DFT results

Within DFT-HSE06, a pair made of a Zr substitutional on Al and a B substitutional on Al in AlN (charge 0, spin 1/2, about C1 symmetry, nucleus: N with 3 Al at 1.86 to 1.87 Å and 1 Zr at 2.11 Å, 2.11 Å from the atom with the most spin) is found to have a ¹⁴N HFC principal value Aii (lowest in magnitude) of 1.91 MHz, a principal component of A(¹⁴N) with the second-largest magnitude of -3.15 MHz, a principal ¹⁴N hyperfine coupling constant of largest magnitude of -3.25 MHz and a part of the ¹⁴N hyperfine constant a_iso due to core-electron spin polarization of -0.94 MHz.